- Ni14RhCu (Amm2): r2SCAN meta-GGA field gradient Vzz (Rh) -0.57 ×10²¹ V/m², field gradient's asymmetry (Rh) 0.29, field gradient Vzz (Cu) 0.46 ×10²¹ V/m², field gradient's asymmetry (Cu) 0.10, quadrupole coupling size (Cu) 2.45 MHz, highest NQR line (Cu) 1.23 MHz